DFT results

r²SCAN predicts that PbB2SnO6 (#148) has a direction-averaged hole mass m_h (harmonic mean) of 1.891 m0.
PET-OMAD-S (machine-learned potential) predicts that CdZn7S7Se (P3m1) (remark: without LO-TO splitting) has a top zone-centre optical mode of 336 cm^-1.
HSE gives Ni2GaSi (P4/mmm) a calculated band gap of 0.00 eV.
GGA-PBEsol predicts that Sc2Ni4BCSi2 (#38) (remark: without LO-TO splitting) has a top zone-centre optical mode of 600 cm^-1.